With HSE06, we obtain for the (100) surface of Dy2CdS4 [Fd-3m] (ending in half a plane of Cd over Dy2S4, from the bulk band edges) (remark: 4f levels left out) an electron affinity of 4.39 eV.
Calculations on the (010) facet of Ga1 N1 O1 Zn1 [Pca2<sub>1</sub>] (ZnO-terminated, with GaN beneath, from the bulk band edges) with HSE06 yield an electron affinity of 3.56 eV.
With r2SCAN, we obtain for the (10-12) facet of N3 Sc1 Y2 [P-3m1] (N3 Sc1 Y2-terminated, with N3 Sc1 Y2 beneath, from the bulk band edges) an electron affinity of 2.99 eV.
With r2SCAN, we obtain for the (011) facet of Al2 La4 O9 [P2<sub>1</sub>/c] (O-terminated, with O and 2 Al beneath, from the bulk band edges) an electron affinity of 1.01 eV.
Calculations on the (001) facet of F2 Fe1 S6 [P-1] (F-terminated, with Fe beneath, from the bulk band edges) with r2SCAN+rVV10 yield an electron affinity of 4.17 eV.
Calculations on the (02-21) surface of delafossite LaCuO2 [R-3m] (ending in half a plane of La over O, from the bulk band edges) with r2SCAN yield an electron affinity of 0.72 eV.
Calculations on the (100) surface of C12H12Dy2N2O16 [P-1] (ending in H (out of CH2O) over CH, H (out of HN), H, H, half a plane of O, H, N (out of HN), C (out of CH) and C, from the bulk band edges) with HSE06 (remark: 4f levels left out) yield an electron affinity of 1.55 eV.
With r2SCAN, we obtain for the (210) facet of B4 S7 Sn1 [Pmn2<sub>1</sub>] (S-terminated, with BS and S beneath, from the bulk band edges) an electron affinity of 3.36 eV.
Calculations on the (11-20) facet of F6 Sr1 Zn2 [P-31m] (terminated by 2 F, with F beneath, from the bulk band edges) with HSE06 yield an electron affinity of 2.57 eV.
Calculations on the (010) surface of Sc2S3 [Fddd] (ending in Sc2S3 over Sc2S3, from the bulk band edges) with HSE06 yield an electron affinity of 4.15 eV.
With r2SCAN, we obtain for the (001) facet of Cl2 O7 Sm2 Ta2 [C2/m] (terminated by a half-occupied layer of O, with Cl beneath, from the bulk band edges) (remark: 4f levels left out) an electron affinity of 5.14 eV.
Calculations on the (10-2) facet of niobium trisulfide-I (S-terminated, with a half-occupied layer of S, S, S, a half-occupied layer of Nb, S, S, S, a half-occupied layer of S and S beneath, from the bulk band edges) with HSE06 yield an electron affinity of 4.06 eV.
Calculations on the (110) facet of Au1 K2 Sb1 [Cmcm] (terminated by a half-occupied layer of K, with Sb beneath, from the bulk band edges) with HSE06 yield an electron affinity of 1.28 eV.
With HSE06, we obtain for the (10-10) facet of Ba3 C3 N3 Rh1 [P6<sub>3</sub>/m] (N-terminated, with Ba beneath, from the bulk band edges) an electron affinity of 1.03 eV.
Calculations on the (210) facet of Al1 Ga1 Sr1 Te4 [P4/nbm] (Te-terminated, with Sr (out of SrGaAl), Te, Te, GaAl (out of SrGaAl) and Te beneath, from the bulk band edges) with r2SCAN+rVV10 yield an electron affinity of 3.42 eV.
Calculations on the (010) facet of calcium titanate [Cmcm] (Ca<sub>2</sub>O<sub>2</sub>-terminated, with O beneath, from the bulk band edges) with HSE06 yield an electron affinity of 1.25 eV.
Calculations on the (112) facet of tribarium silicate [I4/mcm] (terminated by a half-occupied layer of Ba, with O beneath, from the bulk band edges) with HSE06 yield an electron affinity of -1.92 eV.
With HSE06, we obtain for the (10-11) facet of ordered Ba<sub>0.5</sub>Sr<sub>0.5</sub>Te<sub>0.5</sub>Se<sub>0.5</sub> [R3m] (terminated by a half-occupied layer of Ba, with Se beneath, from the bulk band edges) an electron affinity of 1.34 eV.
Calculations on the (10-11) facet of Ag6 Ba1 F12 [R-3m] (terminated by a half-occupied layer of BaF<sub>2</sub>, with F beneath, from the bulk band edges) with r2SCAN yield an electron affinity of 5.84 eV.
With HSE06, we obtain for the (11-2) surface of MnFeF5 [C2/c] (ending in 2 F over F, from the bulk band edges) an electron affinity of 5.05 eV.
With r2SCAN, we obtain for the (01-12) facet of Bi6 O8 S1 [R-3] (BiO-terminated, with O beneath, from the bulk band edges) an electron affinity of 2.43 eV.
With r2SCAN, we obtain for the (100) surface of Pd2P2O7 [C2/c] (ending in half a plane of Pd over O, from the bulk band edges) an electron affinity of 5.29 eV.
Calculations on the (110) facet of stannite-type Ag<sub>2</sub>FeSnS<sub>4</sub> (FeSnS<sub>2</sub>-terminated, with Ag<sub>2</sub>S<sub>2</sub> beneath, from the bulk band edges) with HSE06 yield an electron affinity of 5.43 eV.
With HSE06, we obtain for the (110) facet of sulvanite Cu<sub>3</sub>VS<sub>4</sub> (terminated by a half-occupied layer of Cu, with S beneath, from the bulk band edges) an electron affinity of 3.16 eV.
With HSE06, we obtain for the (10-2) surface of AgPO3 [P21/c] (ending in O over O and AgO, from the bulk band edges) an electron affinity of 4.00 eV.
Calculations on the (100) facet of Br10 O4 Pb9 [P4/n] (Pb-terminated, with 2 Br beneath, from the bulk band edges) with r2SCAN+rVV10 yield an electron affinity of 3.00 eV.
Calculations on the (101) facet of Ruddlesden-Popper SrLa<sub>2</sub>Al<sub>2</sub>O<sub>7</sub> (O-terminated, with La beneath, from the bulk band edges) with r2SCAN yield an electron affinity of 0.88 eV.
Calculations on the (010) facet of C<sub>6</sub>H<sub>6</sub>CuN<sub>5</sub> [Pmmn] (terminated by 2 H (out of NH<sub>2</sub>), with C, H, C, N (out of NH<sub>2</sub>), CuC<sub>2</sub>N<sub>3</sub>, NH<sub>2</sub>, C, C, H, H, C, C and NH<sub>2</sub> beneath, from the bulk band edges) with r2SCAN+rVV10 yield an electron affinity of -0.08 eV.
With HSE06, we obtain for the (001) facet of Al1 Cu1 Mg2 Se4 [I-42m] (terminated by a half-occupied layer of Mg, with 2 Se beneath, from the bulk band edges) an electron affinity of 4.50 eV.
With HSE06, we obtain for the (10-1) surface of CaLaAl3O7 [P21] (ending in O over CaAlO, from the bulk band edges) an electron affinity of 1.66 eV.
With HSE06, we obtain for the (10-12) facet of 6H hexagonal perovskite Ba<sub>3</sub>Cr<sub>2</sub>MoO<sub>9</sub> (terminated by Ba (out of BaO<sub>2</sub>), with a half-occupied layer of Ba, 2 O (out of BaO<sub>2</sub>) and Cr beneath, from the bulk band edges) an electron affinity of 1.81 eV.
Calculations on the (10-10) surface of Ca3SeS2 [P-3m1] (ending in half a plane of CaSe over CaS, from the bulk band edges) with r2SCAN yield an electron affinity of 2.45 eV.